DFT results

| crystal | symmetry | system | method | remark | result |
|---|---|---|---|---|---|
| YMnCoGe2 | I-4m2 | - | PET-OMat-S (machine-learned potential) | - | elastic stiffness c44 58.66 GPa; polycrystalline Poisson's ratio ν (Hill average) 0.294; polycrystalline longitudinal elastic wave velocity vl 5.090 km s⁻¹; polycrystalline transverse sound velocity 2.751 km s⁻¹; Debye temperature derived from elastic moduli 358.4 K |
| CoNiCu4Al4 | Cm | at 3 GPa | r²SCAN | - | longest Al–X distance (X = first-shell neighbor) 3.002 Å; relative change in volume ΔV/V0 -2.060 % |
| SrTiSb2 | R-3m | - | PBEsol+DMFT | - | maximum long-time d-shell magnetic moment in the paramagnetic phase 0.129 μ_B; maximum equal-time d-shell moment 1.522 μ_B; effective mass enhancement 1.163 |
| VCrN | P-31m | - | DFT-LDA | doubtful: it includes the strain energy of another functional's geometry | formation energy per atom -1.0 eV atom⁻¹ |
| SrCu2SiS4 | P-42c | at 1.5 GPa | r²SCAN | - | atomic volume 21 Å³ per atom |
| Fe4CoAl2 | R-3m | at 2 GPa | PBEsol+SOC | - | density of states N(E) averaged over approximately EF ± 0.2 eV 0.864 states/eV per atom; largest on-site spin moment 2.032 μ_B; magnitude of the largest atomic orbital magnetic moment 0.044 μ_B |
| ZrCrNi4Te6 | Pm | - | PBEsol+DMFT | - | maximum long-time d-shell magnetic moment in the paramagnetic phase 2.810 μ_B; maximum equal-time d-shell moment 3.285 μ_B |
| CrRhPtPd | P4mm | +3% biaxial strain in the (100) plane | GGA-PBEsol | - | density of states N(E) averaged over approximately EF ± 0.4 eV 1.041 states/eV per atom; largest on-site spin moment 1.851 μ_B; E(ε) − E(0) 35.63 meV atom⁻¹; mean in-plane stress σ∥ (positive = tensile) 12.90 GPa |
| Ag5Si | P-62m | - | SCAN | doubtful: it includes the strain energy of another functional's geometry | formation energy per atom 0.1 eV atom⁻¹ |
| ZrNiPdSi2 | I-4m2 | - | r²SCAN | - | elastic stiffness c33 292.2 GPa; elastic stiffness c44 84.42 GPa; polycrystalline Poisson's ratio ν (Hill average) 0.316; polycrystalline longitudinal elastic wave velocity vl 6.256 km s⁻¹; polycrystalline transverse sound velocity 3.245 km s⁻¹; Debye temperature derived from elastic moduli 441.4 K |
| V2Co | I4/mcm | - | r²SCAN | - | density of states N(E) averaged over approximately EF ± 0.2 eV 1.083 states/eV per atom; G_VRH 64.96 GPa; isotropic Young's modulus in the Voigt–Reuss–Hill (VRH) scheme 177.5 GPa; elastic stiffness c11 319.4 GPa; elastic stiffness c12 197.5 GPa; elastic stiffness c13 142.7 GPa |
| C14H14Cl2HgN2O | P-1 | - | PBEsol+D3(BJ) | doubtful | hole eff. mass (directional harmonic avg.) 3.019 m_e |
| Ti5SSe9 | P3m1 | - | r²SCAN | - | density of states N(E) averaged over approximately EF ± 0.4 eV 0.305 states/eV per atom |
| MgCd2ZnTe4 | P-42m | - | GAM | - | hole eff. mass (directional harmonic avg.) 0.222 m_e; G_VRH 14.40 GPa; isotropic Young's modulus in the Voigt–Reuss–Hill (VRH) scheme 37.35 GPa; elastic stiffness c11 43.35 GPa; elastic stiffness c12 24.52 GPa |
| SnGe4Si7 | Cm | -3% biaxial strain in the (010) plane, other dimensions held | PET-OMat-S (machine-learned potential) | - | E(ε) − E(0) 24.18 meV atom⁻¹; mean in-plane stress σ∥ (positive = tensile) -6.031 GPa |
| CoGe2 | C2/m | +1% biaxial strain in the (001) plane | DFT-LDA | - | density of states N(E) averaged over approximately EF ± 0.2 eV 0.525 states/eV per atom |